Computed values

1. one Hf atom filling a single Si vacancy 0.3 Å beneath the Ni/Si-terminated (111) facet of NiSi, axis convention b < a < c: RPBE on rescaled rev-vdW-DF2 geometries (remark: the same calculation in rev-vdW-DF2 missed its lab check on pure metals) E_sub (Hf replacing Si, solid Hf and Si as references) -0.25 eV, energy of segregation from the corresponding site 4.9 Å deep to this site (negative if favorable) -0.74 eV
2. S in place of one Rh atom 2.2 Å below the Rh(111) surface: RPBE on rescaled rev-vdW-DF2 geometries (remark: the same calculation in rev-vdW-DF2 missed its lab check on pure metals) substitution energy of S for Rh (S referenced to gas-phase H₂S minus H₂, Rh to solid Rh) 1.20 eV, energy of segregation from the corresponding site 4.3 Å deep to this site (negative if favorable) -0.34 eV